First-principles data

N diffusion along the coincidence interface of Ir(111) with N-terminated WC-type TaN(0001), matched at 16:13 surface cells, rotated by 13.9°, TaN strained by 2.7% and 2.7% by DFT-PBEsol (remark: the same calculation in r2SCAN missed its lab check; an idealized interface; some host atoms leave their sites in the lowest form) -> energy of the N interstitial relative to the lowest-energy N configuration there 0.00 eV